With VASP (PBE), we obtain for Cu on Pd(100) at −2% strain, at 430 K and 0.2 ML/s a terrace diffusion barrier of 0.631 eV, a step-down barrier E_down of 0.490 eV, a log₁₀ of the surface density of islands in 1/cm² of 12.28, a fraction of the seed layer still exposed at 1 ML of 0.719 % and an atoms incorporated in the seed via site exchange of 0.1 %.
Calculations on Pd(100) homoepitaxy under −2% strain at 358 K and a deposition rate of 0.001 ML/s with DFT-PBE yield a terrace diffusion barrier of 0.703 eV.